First-principles data

* amorphous SiO2 with 4.1 OH per nm², reaction Mo(CO)6 → Mo(CO)5* + CO at a full inhibitor layer of HCOOH (bound by HCOOH + OH* → CHO2* + H2O; 4.1 per nm²), less one molecule per cell,, 1.45 nm² cell, gas at 10 Pa: transition-state theory on HSE06-D3(BJ)//r²SCAN+rVV10 (remark: not checked against measurements; one patch of a glass that a learned potential made; the slab has a lower form; with estimated vibrations) log10(k/s⁻¹) from the adsorbed state at 250 °C -4.2
* bare W(110), reaction Hf(NMe2)4 → Hf(NMe2)3* + NMe2* (Hf(NMe2)4 = tetrakis(dimethylamido)hafnium) at a full inhibitor layer of ethanol (bound by EtOH → C2H5O* + ½ H2; 6.7 per nm²), 1.48 nm² cell, gas at 10 Pa: transition-state theory on rev-vdW-DF2//r²SCAN+rVV10 (remark: not checked against measurements; a higher saddle may lie on the way; the inhibitors move aside, over an unknown barrier; with estimated vibrations) log10(k/s⁻¹) from the adsorbed state at 250 °C -30.4
* amorphous Si3N4 with 4.3×10¹⁴ cm⁻² NH2 and 4.3×10¹⁴ cm⁻² NH, reaction [C6H5S]* + HfCl4 → Cl* + [C6H5S]HfCl3 at a full inhibitor layer of benzenethiol (bound by PhSH + NH2* → C6H5S* + NH3; 3.4 per nm²), A = 1.16 nm², P = 10 Pa: transition-state theory on HSE06-D3(BJ)//r²SCAN+rVV10 (remark: not checked against measurements; its edge-sharing tetrahedra may be unusually reactive; one patch of a glass that a learned potential made; the slab has a lower form; with estimated vibrations) log10(k/s⁻¹) from the adsorbed state at 250 °C -9.5
* amorphous HfO2 with 6.7 OH per nm², reaction O-[C3H7Cl2Si]* + Hf(NMe2)4 → O-Hf(NMe2)3* + [C3H7Cl2Si]NMe2* (Hf(NMe2)4 = tetrakis(dimethylamido)hafnium) at a full inhibitor layer of trichloro(propyl)silane (bound by Si(nPr)Cl3 + H* → SiC3H7Cl2* + HCl; 2.5 per nm²), less one molecule per cell,, 1.19 nm² cell, gas at 10 Pa: transition-state theory on HSE06-D3(BJ)//r²SCAN+rVV10 (remark: not checked against measurements; a higher saddle may lie on the way; an unconfirmed saddle; one patch of a glass that a learned potential made; with estimated vibrations) log10(k/s⁻¹) from the adsorbed state at 250 °C 2.9
* non-crystalline TiO2 with 4.1 surface OH groups per square nanometer, reaction O-[C4H12NSi]* + TiCl4 → O-TiCl3* + [C4H12NSi]Cl* at a full inhibitor layer of bis(dimethylamino)dimethylsilane (bound by SiMe2(NMe2)2 + H* → SiC4H12N* + C2H7N; 2.0 per nm²), A = 1.46 nm², P = 10 Pa: transition-state theory on HSE06-D3(BJ)//r²SCAN+rVV10 (remark: not checked against measurements; one patch of a glass that a learned potential made; with estimated vibrations) log10(k/s⁻¹) from the adsorbed state at 250 °C 3.1
* pristine TiN(100), reaction RuO4 → RuO4* (between the inhibitors) at a full inhibitor layer of benzotriazole (bound by benzotriazole → C6H4N3* + ½ H2; 5.0 per nm²), less one molecule per cell,, A = 1.78 nm², P = 10 Pa: transition-state theory on optB88-vdW//r²SCAN+rVV10 (remark: not checked against measurements; from a constrained structure, not a true saddle; the adsorbed precursor is ionized, so this holds only at about one per cell; the top may be a constrained point on the way into the layer; with estimated vibrations) log10(k/s⁻¹) from the adsorbed state at 250 °C 2.4
* pristine Mo(110), reaction BuSH → C4H9S* + H* (by C-H scission; BuSH = butanethiol), A = 1.12 nm², P = 10 Pa: transition-state theory on rev-vdW-DF2//r²SCAN+rVV10 (remark: this method missed its lab check on sticking probabilities; with estimated vibrations) log10(k/s⁻¹) from the adsorbed state at 250 °C 7.0
* bare Ru(0001), reaction CF3C2H4SH → C3H4F3S* + H* (by C-H scission), 1.01 nm² cell, gas at 10 Pa: transition-state theory on optB88-vdW//r²SCAN+rVV10 (remark: r2SCAN+rVV10 missed its lab check on sticking probabilities; with estimated vibrations) log10(k/s⁻¹) from the adsorbed state at 250 °C 6.4